Simulation summary

According to DFT-PBEsol, a (110)-oriented film of MoCr (~10 Å thick) has a density of electronic states g(E) within roughly 0.2 eV on either side of the Fermi level of 0.971 states/eV per atom. At the DFT (LDA) level, the (101̄0) hexagonal Mg₃Y₃IrPt₂ surface (P6̄2m, No. 189) (d_slab = 18.9 Å) shows a density of electronic states g(E) within roughly 0.2 eV on either side of the Fermi level of 0.681 states/eV per atom. According to hybrid DFT (HSE06), the (101̄0) trigonal Ru₃Co₂ surface (P3̄m1, No. 164) (d_slab = 6.8 Å) has a density of electronic states g(E) within roughly 0.2 eV on either side of the Fermi level of 0.536 states/eV per atom, a spin polarization near EF of -20.38 % and a largest local magnetic moment (spin contribution) of 2.218 μB. According to r²SCAN+rVV10, the (010) surface of FeTi2Si2 (C2/m) (5.6 Å film) has a density of electronic states g(E) within roughly 0.2 eV on either side of the Fermi level of 0.685 states/eV per atom, a spin polarization near EF of -6.79 % and a largest local magnetic moment (spin contribution) of 2.558 μB. At the r²SCAN+SOC level, the (0001) hexagonal Ba₃MnN₃ surface (P6₃/m, No. 176) (d_slab = 5.4 Å) shows a density of electronic states g(E) within roughly 0.2 eV on either side of the Fermi level of 0.506 states/eV per atom, a largest local magnetic moment (spin contribution) of 0.525 μB and a highest atom-resolved orbital moment mL in absolute value of 0.017 μB. At the r²SCAN+rVV10 level, the (101) tetragonal NiAuIn₄ surface (P4/mmm, No. 123) (d_slab = 7.3 Å) shows a density of electronic states g(E) within roughly 0.2 eV on either side of the Fermi level of 0.487 states/eV per atom. According to DFT-PBEsol, the (100) orthorhombic ZrAu₃ surface (Pmmn, No. 59) (d_slab = 4.8 Å) (remark: doubtful) has a density of electronic states g(E) within roughly 0.2 eV on either side of the Fermi level of 0.659 states/eV per atom. According to DFT (r2SCAN), the (110) tetragonal AgCu₉ surface (P4/m, No. 83) (d_slab = 12.2 Å) (remark: doubtful) has a density of electronic states g(E) within roughly 0.2 eV on either side of the Fermi level of 0.284 states/eV per atom.